When the reaction O-Sn(NMe2)3* + OH → O-Sn(NMe2)2(OH)* + NMe2 (ligand's substitution by a radical; following O-H* + Sn(NMe2)4 → O-Sn(NMe2)3* + HNMe2; the grafted Sn is bonded to one O of the surface) on α-cristobalite SiO2(101) terminated by 4.9 non-geminal single silanol groups per nm² (A = 1.63 nm² per surface cell) is calculated with r²SCAN+rVV10 (remark: not checked against measurements; an electron probably moves on adsorption; the saddle may be that of another motion; the surface has already gained unpaired spins), the activation barrier (from the adsorbed state) is 0.34 eV and the overall barrier (largest rise from any state to a later one, desorption included) is 0.87 eV.
We ran r²SCAN+rVV10//rev-vdW-DF2 on AlH2(ads) → AlH(ads) + H(ads) on Al-terminated Al3Ti(110) (remark: the same calculation in rev-vdW-DF2 missed its lab check) and found that its activation barrier from the adsorbed reactant is 0.34 eV.
When the reaction [C5H7O2]* + HfCpCl3 → Cl* + [C5H7O2]Hf(C5H5)Cl2* (HfCpCl3 = trichloro(cyclopentadienyl)hafnium) at a full inhibitor layer of acetylacetone (enol) (bound by Hacac → C5H7O2* + ½ H2; 2.7 per nm²) on Cu (111), bare (1.48 nm² surface unit cell, gas-phase pressure of 10 Pa) is calculated with transition-state theory on rev-vdW-DF2//r²SCAN+rVV10 (remark: not checked against measurements; a product has no bond to the surface, and might desorb; from a constrained structure, not a true saddle; the top may be a constrained point on the way into the layer; with estimated vibrations), the log10 of the net rate per site in s⁻¹, ignoring competing reactions (150 °C) is -5.0, the log10 of the net rate per site in s⁻¹, ignoring competing reactions (250 °C) is -4.4 and the log10 of the net rate per site in s⁻¹, ignoring competing reactions (350 °C) is -4.0.
When the reaction Mo(N(CH3)2)2(NH3)* → Mo(N(CH3)2)(NH3)* + N(CH3)2* on Mo/N-terminated β-Mo2N(001) is calculated with RPBE//rev-vdW-DF2 (remark: this method puts whole depositions too far uphill), the reaction energy (each species adsorbed separately) is 0.65 eV.
We ran r²SCAN-D4/SMD//B3LYP-D4 with no outer waters on the aqueous conversion of [Cu(NH3)(H2O)4]²⁺ (square pyramidal, doublet) to [Cu(NH3)(H2O)3]²⁺ (square planar, doublet) (H₂O(l) used to balance the equation) (remark: not checked against measurements) and found that its standard Gibbs energy change at 25 °C is 19.3 kJ/mol.
When antisite disorder in HfAl in Cmcm (long-range order parameter 0.00, where 1 is ordered and 0 random) is calculated with PBEsol (remark: the lattice partly rebuilt itself on relaxing; a cell changed shape, which a film might not allow), the density of states at the Fermi level is 0.67 states/(eV atom) and the energy above the perfect crystal is 0.191 eV/atom.
When a Ge-for-Si substitution in 3C-silicon carbide in No. 216 (electrically neutral, 1x10^20 defects/cc) is calculated with HSE06 (partly with r²SCAN force constants) + T-matrix and Boltzmann transport (remark: the same calculation in r2SCAN missed its lab check; may not be converged in the phonon mesh), the lattice thermal conductivity at 200 K is 400 W/(m K), the lattice thermal conductivity at 400 K is 209 W/(m K) and the lattice thermal conductivity at 600 K is 146 W/(m K).
We ran HSE06 on O vacancy near the amorphous Al2O3/amorphous SiO2 interface (at a depth of 1.7 Å in amorphous SiO2 from interface 1, 2-fold coordinated by Si, E_F = E_VBM of a-Al2O3, relative to molecular O2) (remark: one site in one model; not checked against measurements) and found that its formation energy (charge +1) is 2.58 eV and its formation energy (charge 0) is 4.91 eV.
When CH3CH2CH2CH* → CH3CH2CH2C* + H* on the Si-terminated tetragonal WSi2(112) surface is calculated with harmonic transition-state theory on rev-vdW-DF2 (remark: this method missed its lab check on barriers), the log10 of the forward rate constant in s⁻¹ (200 °C) is 6.8, the log10 of the forward rate constant in s⁻¹ (300 °C) is 8.0, the log10 of the forward rate constant in s⁻¹ (400 °C) is 8.8 and the log10 of the backward rate constant in s⁻¹ (300 °C, per site at unit coverages) is 4.0.
When cobalt disilicide in No. 225 (fluorite structure, uniaxial tension along [111], all other stress components relaxed) is calculated with r²SCAN (remark: the structure may change to another form before the highest stress), the strain energy (at 9.4% tensile strain) is 62.9 meV/atom, the strain energy (at 10% tensile strain) is 68.9 meV/atom, the strain energy (at 12.5% tensile strain) is 95.8 meV/atom, the strain energy (at 15% tensile strain) is 131.1 meV/atom, the strain energy (at 17.5% tensile strain) is 174.0 meV/atom and the strain energy (at 20% tensile strain) is 223.3 meV/atom.
When the gas-phase dissociative ionization e⁻ + AlMe3(PH3) → AlMe3 + PH3⁺ + 2 e⁻ is calculated with PBE0-D3(BJ)//ωB97X-D3(BJ) (remark: not checked against measurements), the thermochemical threshold energy at 0 K is 10.19 eV.
When the band of the antisymmetric deformation of SiH3 bonded to Si (4 modes per cell) at the reacting site after the step Si2H6(g) → SiH3* + SiH3* (at the two atoms of one dimer (bare Si and bare Si)) on (2×1) Si(001) with H termination everywhere else (in-plane cell area of 2.4 nm²) is calculated with PBEsol (remark: not checked against measurements; the product may have lower forms), the infrared intensity (per cell, field normal to the surface) is 2.9 km/mol.